Computed values

[r²SCAN+rVV10] tetragonal (P42/nmc) ZrO2 with Si on 6.25% of the cation sites, clamped to the polar phase's (111) plane at +1% biaxial strain, in its own lowest orientation, one quasi-random Zr30Si2O64 cell (remark: the tetragonal cell is distorted, and is tetragonal only on average): average Bader charge of Si = 3.30 e, average Bader charge of Zr = 2.69 e, average Bader charge of O = -1.37 e